Computed values

Formula	Space group	Method	Result
orthorhombic Ga5Ir2Sr	Immm, orthorhombic	DFT (r2SCAN)	Bader volume averaged over Sr sites 19.0 Å^3; Bader volume averaged over Ir sites 24.5 Å^3; Bader volume averaged over Ga sites 16.5 Å^3
tetragonal CuPt4Ca2P3	P-4m2, tetragonal	DFT (r2SCAN)	Bader volume averaged over Ca sites 12.8 Å^3; Bader volume averaged over Pt sites 21.2 Å^3; Bader volume averaged over Cu sites 12.6 Å^3; Bader volume averaged over P sites 16.0 Å^3
hexagonal RhFe3Y2	P6_3/mmc, hexagonal	DFT (r2SCAN)	Bader volume averaged over Y sites 15.2 Å^3; Bader volume averaged over Fe sites 16.7 Å^3; Bader volume averaged over Rh sites 22.8 Å^3
C4H4N4O2	Pccn	r²SCAN+rVV10	Bader volume averaged over C sites 8.0 Å^3; Bader volume averaged over H sites 4.0 Å^3; Bader volume averaged over O sites 14.4 Å^3; Bader volume averaged over N sites 14.5 Å^3